When the Mössbauer signal from 197Au nuclei in AlAuSe2 (P42/m) is calculated with r²SCAN+rVV10, the ΔE_Q(Au) is -5.23 mm/s, the V_zz at the Au nucleus is -49.0 ×10²¹ V/m² and the Au quadrupolar asymmetry parameter η_Q is 0.19.

We ran r²SCAN on the 197Au Mössbauer spectrum of BaCaAu4 (P6/mmm) and found that its ΔE_Q(Au) is 2.45 mm/s, its V_zz at the Au nucleus is 23.1 ×10²¹ V/m² and its Au quadrupolar asymmetry parameter η_Q is 0.00.

We ran r²SCAN on the Mössbauer signal from 197Au nuclei in AuPd3Ti2 (P4mm) and found that its ΔE_Q(Au) is -2.01 mm/s, its V_zz at the Au nucleus is -18.9 ×10²¹ V/m² and its Au quadrupolar asymmetry parameter η_Q is 0.00.

We ran r²SCAN+rVV10 on the 197Au Mössbauer spectrum of Au2RuF8 (P-1) and found that its ΔE_Q(Au) is -1.16 mm/s, its V_zz at the Au nucleus is -10.4 ×10²¹ V/m² and its Au quadrupolar asymmetry parameter η_Q is 0.54.

We ran r²SCAN on the Mössbauer signal from 197Au nuclei in AuIr2Y4 (R-3m) and found that its ΔE_Q(Au) is -0.05 mm/s, its V_zz at the Au nucleus is -0.48 ×10²¹ V/m² and its Au quadrupolar asymmetry parameter η_Q is 0.00.

We ran r²SCAN on the Mössbauer signal from 193Ir nuclei in In2IrNd (Cmcm) and found that its ΔE_Q(Ir) is 2.27 mm/s, its V_zz at the Ir nucleus is 13.9 ×10²¹ V/m² and its Ir quadrupolar asymmetry parameter η_Q is 0.61.

We ran r²SCAN on the 197Au Mössbauer spectrum of PtAu2Sn4 (C2/m) and found that its ΔE_Q(Au) is -1.22 mm/s, its V_zz at the Au nucleus is -11.3 ×10²¹ V/m² and its Au quadrupolar asymmetry parameter η_Q is 0.31.

We ran r²SCAN+rVV10 on the 193Ir Mössbauer spectrum of Sr2IrSbN (P4/mmm) and found that its ΔE_Q(Ir) is -9.41 mm/s, its V_zz at the Ir nucleus is -61.0 ×10²¹ V/m² and its Ir quadrupolar asymmetry parameter η_Q is 0.00.

When the 193Ir Mössbauer spectrum of SrIrSiO6 (P312) is calculated with r²SCAN, the ΔE_Q(Ir) is 1.35 mm/s, the V_zz at the Ir nucleus is 8.71 ×10²¹ V/m² and the Ir quadrupolar asymmetry parameter η_Q is 0.13.

When the Mössbauer signal from 193Ir nuclei in InIrBa2N (P4/mmm) is calculated with r²SCAN+rVV10, the ΔE_Q(Ir) is -9.04 mm/s, the V_zz at the Ir nucleus is -58.6 ×10²¹ V/m² and the Ir quadrupolar asymmetry parameter η_Q is 0.00.

We ran r²SCAN+rVV10 on the 197Au Mössbauer spectrum of KAuPSeS2 (C2/m) and found that its ΔE_Q(Au) is -5.36 mm/s, its V_zz at the Au nucleus is -50.4 ×10²¹ V/m² and its Au quadrupolar asymmetry parameter η_Q is 0.12.

When the Mössbauer signal from 193Ir nuclei in ZnIrBa2 (Amm2) is calculated with r²SCAN, the ΔE_Q(Ir) is 2.82 mm/s, the V_zz at the Ir nucleus is 16.9 ×10²¹ V/m² and the Ir quadrupolar asymmetry parameter η_Q is 0.70.

We ran r²SCAN on the 197Au Mössbauer spectrum of Sr5Au2Sn (I4/mcm) and found that its ΔE_Q(Au) is -1.24 mm/s, its V_zz at the Au nucleus is -11.1 ×10²¹ V/m² and its Au quadrupolar asymmetry parameter η_Q is 0.60.

When the 197Au Mössbauer spectrum of Ca4Ag5Au2 (P2/m) is calculated with r²SCAN, the ΔE_Q(Au) is 2.66 mm/s, the V_zz at the Au nucleus is 24.8 ×10²¹ V/m² and the Au quadrupolar asymmetry parameter η_Q is 0.27.

When the Mössbauer signal from 197Au nuclei in Au2K3RbSb2 (Pm) is calculated with r²SCAN+rVV10, the ΔE_Q(Au) is -5.12 mm/s, the V_zz at the Au nucleus is -48.3 ×10²¹ V/m² and the Au quadrupolar asymmetry parameter η_Q is 0.03.

We ran r²SCAN on the Mössbauer signal from 193Ir nuclei in Ir2Ca3C (C2/c) and found that its ΔE_Q(Ir) is -6.59 mm/s, its V_zz at the Ir nucleus is -42.1 ×10²¹ V/m² and its Ir quadrupolar asymmetry parameter η_Q is 0.30.